PBEsol+DMFT run on IrRh2Al4 (Cmmm) finished: largest long-lived d-shell local moment in the paramagnetic state = 0.024 μ_B, maximum instantaneous local moment of a d shell = 1.114 μ_B, quasi-particle mass in units of the bare band mass = 1.035
PBEsol+DMFT run on MnNi14As (No. 123) finished: largest long-lived d-shell local moment in the paramagnetic state = 3.574 μ_B, maximum instantaneous local moment of a d shell = 3.731 μ_B
PBEsol+DMFT run on Y4FeGe8 (No. 25), neutral missing Ge atom (site 4 of 8), 26-atom cell finished: largest long-lived d-shell local moment in the paramagnetic state = 1.167 μ_B, maximum instantaneous local moment of a d shell = 2.058 μ_B
PBEsol+DMFT run on In2MnTeO8 (No. 65), (100) slab, 9.9 Å film finished: largest long-lived d-shell local moment in the paramagnetic state = 3.001 μ_B, maximum instantaneous local moment of a d shell = 3.189 μ_B
PBEsol+DMFT run on MnFe4Ni5 (P4/m) finished: largest long-lived d-shell local moment in the paramagnetic state = 3.016 μ_B, maximum instantaneous local moment of a d shell = 3.319 μ_B
PBEsol+DMFT run on La2NiN2 (No. 69) finished: largest long-lived d-shell local moment in the paramagnetic state = 0.029 μ_B, maximum instantaneous local moment of a d shell = 0.868 μ_B, quasi-particle mass in units of the bare band mass = 1.095
PBEsol+DMFT run on TaMn3Cr2 (No. 65) finished: largest long-lived d-shell local moment in the paramagnetic state = 0.520 μ_B, maximum instantaneous local moment of a d shell = 2.080 μ_B, quasi-particle mass in units of the bare band mass = 1.481
PBEsol+DMFT run on VCo7 (No. 225), Ta incorporated on the vanadium sublattice, 1 in 4 finished: largest long-lived d-shell local moment in the paramagnetic state = 0.719 μ_B, maximum instantaneous local moment of a d shell = 1.882 μ_B
PBEsol+DMFT run on PdPtGe (No. 119) finished: largest long-lived d-shell local moment in the paramagnetic state = 0.000 μ_B, maximum instantaneous local moment of a d shell = 0.755 μ_B, quasi-particle mass in units of the bare band mass = 1.011
PBEsol+DMFT run on NbCrN (No. 129) finished: largest long-lived d-shell local moment in the paramagnetic state = 0.144 μ_B, maximum instantaneous local moment of a d shell = 1.912 μ_B
PBEsol+DMFT run on RhAl4Ge (No. 141) finished: largest long-lived d-shell local moment in the paramagnetic state = 0.028 μ_B, maximum instantaneous local moment of a d shell = 1.073 μ_B, quasi-particle mass in units of the bare band mass = 1.006
PBEsol+DMFT run on D019 Fe3Ge (No. 194) finished: largest long-lived d-shell local moment in the paramagnetic state = 1.321 μ_B, maximum instantaneous local moment of a d shell = 2.113 μ_B, quasi-particle mass in units of the bare band mass = 3.309